PET-MAD-S 1.6 (machine-learned potential) run on ScGaAlN3 [P3m1], -1.5% biaxial strain in the (0001) plane finished: strain-induced change in total energy = 8.351 meV per atom, average in-plane stress (tensile positive) = -9.502 GPa
MEAM (force field) run on delta-Al3Ni2, sheared by +0.75% between the [0001] and [11-20] axes finished: strain-induced change in total energy = 0.103 meV per atom, shear stress τ = 0.310 GPa
PBEsol run on KLaTi2O6 [C2/m], uniaxial strain ε = -1% along [010] finished: strain-induced change in total energy = 0.789 meV per atom, uniaxial stress (+ tensile, − compressive) = -1.522 GPa
Stillinger-Weber (force field) run on Zn2STe [P3m1], biaxially strained by -2.4% in the (11-20) plane finished: strain-induced change in total energy = 12.95 meV per atom, average in-plane stress (tensile positive) = -3.575 GPa
r2SCAN run on wurtzite indium nitride [P6_3mc], uniaxial strain ε = -0.8% along [11-20] finished: strain-induced change in total energy = 0.498 meV per atom, uniaxial stress (+ tensile, − compressive) = -1.276 GPa
r²SCAN+D3(BJ) run on Au2N2C2SO [Pm], +3% biaxial strain in the (001) plane finished: strain-induced change in total energy = 1.496 meV per atom, average in-plane stress (tensile positive) = 0.401 GPa
r2SCAN run on Rb2LiBi [Cmcm], -1% biaxial strain in the (001) plane finished: strain-induced change in total energy = 0.640 meV per atom, average in-plane stress (tensile positive) = -0.250 GPa
MACE-MPA-0 (machine-learned potential) run on MgHfPtZn [F-43m], -1.5% biaxial strain in the (001) plane finished: strain-induced change in total energy = 3.422 meV per atom, average in-plane stress (tensile positive) = -2.086 GPa